First-principles data

## Al(Me-amd)I2* on Al-terminated NiAl(100), Me-amd: N,N'-dimethylacetamidinate
detailed balance with unit sticking on optB88-vdW//rev-vdW-DF2 results
remark: the same calculation in rev-vdW-DF2 missed its lab check on binding energies; a bond is so stretched that an adsorbate may be little more than its pieces
base-10 logarithm of the desorption rate constant in s⁻¹ at 200 °C: -19.1
base-10 logarithm of the desorption rate constant in s⁻¹ at 300 °C: -12.1
base-10 logarithm of the desorption rate constant in s⁻¹ at 400 °C: -7.2

## cyclo[CH2CH2CH2CH2CH2] adsorbed on Al/Cu-terminated η2-CuAl(001) (axes b < c < a)
detailed balance with unit sticking on rev-vdW-DF2 results
remark: this method missed its lab check on binding energies
base-10 logarithm of the desorption rate constant in s⁻¹ at 200 °C: 11.5
base-10 logarithm of the desorption rate constant in s⁻¹ at 300 °C: 12.1
base-10 logarithm of the desorption rate constant in s⁻¹ at 400 °C: 12.5

## RuCl3 adsorbed on Al/Ru-terminated RuAl(110)
detailed balance with unit sticking on rev-vdW-DF2 results
remark: this method missed its lab check on binding energies; some starts fell apart, so it may be short-lived
base-10 logarithm of the desorption rate constant in s⁻¹ at 200 °C: -33.5
base-10 logarithm of the desorption rate constant in s⁻¹ at 300 °C: -24.4
base-10 logarithm of the desorption rate constant in s⁻¹ at 400 °C: -18.0

## NO adsorbed on the Rh (100) facet
detailed balance with unit sticking on rev-vdW-DF2 results
remark: this method missed its lab check on binding energies
base-10 logarithm of the desorption rate constant in s⁻¹ at 200 °C: -12.1
base-10 logarithm of the desorption rate constant in s⁻¹ at 300 °C: -7.2
base-10 logarithm of the desorption rate constant in s⁻¹ at 400 °C: -3.7

## CH3C(CH3)NCHCH2 adsorbed on the (10-11) facet of Ni2Al3 with Al as the terminating layer
detailed balance with unit sticking on RPBE//rev-vdW-DF2 results
remark: the same calculation in rev-vdW-DF2 missed its lab check on binding energies
base-10 logarithm of the desorption rate constant in s⁻¹ at 200 °C: 3.3
base-10 logarithm of the desorption rate constant in s⁻¹ at 300 °C: 6.2
base-10 logarithm of the desorption rate constant in s⁻¹ at 400 °C: 8.3

## SiH3N(CH3)2 adsorbed on Sc/Si-terminated ScSi(010) (axes c < a < b)
detailed balance with unit sticking on rev-vdW-DF2 results
remark: this method missed its lab check on binding energies; some starts fell apart, so it may be short-lived
base-10 logarithm of the desorption rate constant in s⁻¹ at 200 °C: 0.7
base-10 logarithm of the desorption rate constant in s⁻¹ at 300 °C: 3.8
base-10 logarithm of the desorption rate constant in s⁻¹ at 400 °C: 6.0

## Al-terminated D0₂₃-ZrAl3(110) with adsorbed Al(CH3CH(CH2)CH3)Br2
detailed balance with unit sticking on RPBE//rev-vdW-DF2 results
remark: the same calculation in rev-vdW-DF2 missed its lab check on binding energies
base-10 logarithm of the desorption rate constant in s⁻¹ at 200 °C: 8.2
base-10 logarithm of the desorption rate constant in s⁻¹ at 300 °C: 9.9
base-10 logarithm of the desorption rate constant in s⁻¹ at 400 °C: 11.0

## Al(CH3)3 on Al/Cu-terminated θ-CuAl2(101)
detailed balance with unit sticking on rev-vdW-DF2 results
remark: this method missed its lab check on binding energies; some starts fell apart, so it may be short-lived
base-10 logarithm of the desorption rate constant in s⁻¹ at 200 °C: 8.7
base-10 logarithm of the desorption rate constant in s⁻¹ at 300 °C: 10.1
base-10 logarithm of the desorption rate constant in s⁻¹ at 400 °C: 11.1